Calculated properties

The 193Ir Mössbauer spectrum of Ni2IrSi (Fmmm) was studied in DFT-r2SCAN, where its iridium quadrupole splitting Δ equals -1.28 mm/s, its zz component of the Ir electric-field-gradient tensor in its principal axis system equals -7.92 ×10²¹ V/m² and its iridium electric field gradient (EFG) asymmetry parameter equals 0.56.
Within DFT-r2SCAN, the 193Ir Mössbauer resonance in Ni-Ir compound Ni₅Ir (P6̄2m, No. 189) is found to have an iridium quadrupole splitting Δ of 0.04 mm/s.